1. BaTiO3 in Amm2, +1.5% uniaxial strain along [100]: GW (G0W0@PBE) calculated energy band gap 3.80 eV [lab value: unstrained BaTiO3 (perovskite, P4mm): band gap 3.3 eV (approximate)]
2. L1₂-ordered AgPt$_3$: WC calculated energy band gap 0.00 eV
3. BaSrZr$_2$O$_6$ in P4/mmm: PBE0@PBE calculated energy band gap 5.84 eV
4. Sc$_3$AlGaN$_5$ in Imm2: HSE06 calculated energy band gap 1.96 eV